Computed values

Calculations on Y6Zn3SiGe2 (C2/m) with PET-OMat-S (machine-learned potential) yield a Hill-averaged shear modulus GH of 28.03 GPa, a Hill-averaged Young's modulus of 73.86 GPa, a highest Γ-point phonon frequency of the simulation cell of 253.8 cm^-1, a mixing energy relative to Y₂ZnSi and Y₂ZnGe in the P4/mmm structure of 0.625 meV per atom, a Hill-averaged Poisson ratio of 0.318 and a polycrystalline longitudinal sound velocity of 4.330 km/s.
Calculations on orthorhombic CoNi₄Al₃ (Cmmm, No. 65) with SevenNet-0 (machine-learned potential) yield a Hill-averaged shear modulus GH of 55.04 GPa, a Hill-averaged Young's modulus of 148.5 GPa, a highest Γ-point phonon frequency of the simulation cell of 362.3 cm^-1, a Hill-averaged Poisson ratio of 0.349, a polycrystalline longitudinal sound velocity of 5.963 km/s and a speed of sound (shear waves, polycrystal) of 2.875 km/s.
With SevenNet-l3i5 (machine-learned potential), we obtain for monoclinic Pt₄AuSn (P2₁/m, No. 11) a Hill-averaged shear modulus GH of 34.32 GPa, a Hill-averaged Young's modulus of 97.01 GPa, a Hill-averaged Poisson ratio of 0.414, a polycrystalline longitudinal sound velocity of 3.595 km/s, a speed of sound (shear waves, polycrystal) of 1.380 km/s and a Debye temperature from elastic wave velocities of 181.8 K.
Calculations on orthorhombic ordered Mg₀.₁₂₅Zn₀.₈₇₅Se₀.₁₂₅Te₀.₈₇₅ (Pmm2, No. 25) with PET-OMat-S (machine-learned potential) yield a Hill-averaged shear modulus GH of 19.11 GPa, a Hill-averaged Young's modulus of 49.86 GPa, a highest Γ-point phonon frequency of the simulation cell of 268.1 cm^-1, a mixing energy relative to Mg₈SeTe₇ and Zn₈SeTe₇ in the Pmm2 structure of -8.784 meV per atom, a Hill-averaged Poisson ratio of 0.304 and a polycrystalline longitudinal sound velocity of 3.632 km/s.
With MACE-MPA-0 (machine-learned potential), we obtain for orthorhombic LaY₃PtCu₃ (Pmm2, No. 25) a Hill-averaged shear modulus GH of 20.62 GPa, a Hill-averaged Young's modulus of 55.64 GPa, a highest Γ-point phonon frequency of the simulation cell of 154.3 cm^-1, a mixing energy relative to Y₄PtCu₃ and La₄PtCu₃ in the Pmm2 structure of 5.425 meV per atom, a Hill-averaged Poisson ratio of 0.349 and a polycrystalline longitudinal sound velocity of 3.524 km/s.
Calculations on orthorhombic ordered AlAs₀.₄P₀.₄Sb₀.₂ (Imm2, No. 44) with MACE-MPA-0 (machine-learned potential) yield a Hill-averaged shear modulus GH of 37.96 GPa, a Hill-averaged Young's modulus of 98.61 GPa, a highest Γ-point phonon frequency of the simulation cell of 413.6 cm^-1, a mixing energy relative to Al₅As₄Sb and Al₅P₄Sb in the Imm2 structure of 0.334 meV per atom, a Hill-averaged Poisson ratio of 0.299 and an empirically predicted hardness HV of 5.732 GPa.
Calculations on tetragonal Ti₅CrRh₄ (P4/mmm, No. 123) with MACE-MPA-0 (machine-learned potential) yield a Hill-averaged shear modulus GH of 43.70 GPa, a Hill-averaged Young's modulus of 121.2 GPa, a stiffness matrix element C11 of 234.3 GPa, a stiffness matrix element C12 of 128.4 GPa, a stiffness matrix element C13 of 167.5 GPa and a stiffness matrix element C33 of 217.3 GPa.
With EAM (force field), we obtain for monoclinic Cu₈Ti₂Pt (C2/m, No. 12) a Hill-averaged shear modulus GH of 28.73 GPa, a Hill-averaged Young's modulus of 78.74 GPa, a highest Γ-point phonon frequency of the simulation cell of 316.1 cm^-1, a mixing energy relative to Cu₈Ti₃ and Cu₈Pt₃ in the C2/m structure of 15.90 meV per atom, a Hill-averaged Poisson ratio of 0.370 and a polycrystalline longitudinal sound velocity of 3.841 km/s.
Calculations on monoclinic Mg₃SSe₂ (Cc, No. 9) with MACE-MPA-0 (machine-learned potential) yield a Hill-averaged shear modulus GH of 18.02 GPa, a Hill-averaged Young's modulus of 48.32 GPa, a Hill-averaged Poisson ratio of 0.341, a polycrystalline longitudinal sound velocity of 5.146 km/s, a speed of sound (shear waves, polycrystal) of 2.531 km/s and a Debye temperature from elastic wave velocities of 286.1 K.
Calculations on tetragonal BaPd₂InAl (P4/nmm, No. 129) with PBEsol yield a Hill-averaged shear modulus GH of 18.02 GPa, a Hill-averaged Young's modulus of 50.08 GPa, a stiffness matrix element C11 of 104.8 GPa, a stiffness matrix element C12 of 56.15 GPa, a stiffness matrix element C13 of 62.77 GPa and a stiffness matrix element C33 of 106.1 GPa.
Calculations on Zn3STeSe (Cc) with Stillinger-Weber (force field) yield a Hill-averaged shear modulus GH of 34.16 GPa, a Hill-averaged Young's modulus of 89.79 GPa, a highest Γ-point phonon frequency of the simulation cell of 428.4 cm^-1, a mixing energy relative to Zn₃SSe₂ and Zn₃STe₂ in the Cc structure of 11.33 meV per atom, a Hill-averaged Poisson ratio of 0.314 and a polycrystalline longitudinal sound velocity of 4.987 km/s.
With SevenNet-0 (machine-learned potential), we obtain for orthorhombic Co₂RuNiCu₃ (Amm2, No. 38) a Hill-averaged shear modulus GH of 41.10 GPa, a Hill-averaged Young's modulus of 112.9 GPa, a highest Γ-point phonon frequency of the simulation cell of 253.0 cm^-1, a mixing energy relative to Co₃NiCu₃ and Ru₃NiCu₃ in the I4mm structure of -6.433 meV per atom, a Hill-averaged Poisson ratio of 0.374 and a polycrystalline longitudinal sound velocity of 4.651 km/s.
With PET-OMat-S (machine-learned potential), we obtain for orthorhombic Pd₂Ni₃GeSi₃ (Amm2, No. 38) a Hill-averaged shear modulus GH of 37.81 GPa, a Hill-averaged Young's modulus of 104.8 GPa, a Hill-averaged Poisson ratio of 0.387, a polycrystalline longitudinal sound velocity of 5.178 km/s, a speed of sound (shear waves, polycrystal) of 2.227 km/s and a Debye temperature from elastic wave velocities of 316.9 K.
With SevenNet-l3i5+D3(BJ) (machine-learned potential), we obtain for orthorhombic HfSe₅ (Cmcm, No. 63) a Hill-averaged shear modulus GH of 8.81 GPa, a Hill-averaged Young's modulus of 23.83 GPa, a highest Γ-point phonon frequency of the simulation cell of 259.2 cm^-1 and a Hill-averaged Poisson ratio of 0.353.
Calculations on cubic SrIrSi (P2₁3, No. 198) with PET-MAD-S 1.6 (machine-learned potential) yield a Hill-averaged shear modulus GH of 29.66 GPa, a Hill-averaged Young's modulus of 80.82 GPa, a stiffness matrix element C11 of 125.2 GPa, a stiffness matrix element C12 of 84.23 GPa, a stiffness matrix element C44 of 38.04 GPa and a Hill-averaged Poisson ratio of 0.362.
With PET-MAD-S 1.6 (machine-learned potential), we obtain for CdHg4S5 (Cm) a Hill-averaged shear modulus GH of 12.00 GPa, a Hill-averaged Young's modulus of 33.56 GPa, a Hill-averaged Poisson ratio of 0.398, a polycrystalline longitudinal sound velocity of 3.214 km/s, a speed of sound (shear waves, polycrystal) of 1.322 km/s and a Debye temperature from elastic wave velocities of 150.4 K.